Calculated properties

## KNaZnTe2 (space group I-4m2)
DFT-PBEsol results
remark: doubtful
static ε$_r$: 19.9